Pt3Ag [Pm-3m], keeping the Pt3Sn lattice by revPBE => theoretical band gap 0.00 eV
InGaPSb [Cm], -2.4% uniaxial strain along [001] by GGA-PBEsol => longest distance from Sb to its first shell of neighbours 2.860 Å, mean transverse strain 0.834 %
MnFe2Ga [I4/mmm] by DFT-LDA => net moment 0.00 μB/atom
V4AlC3 MAX phase [P63/mmc], +3% biaxial strain in the (0001) plane by GGA-PBE => volume 11.0 Å³/atom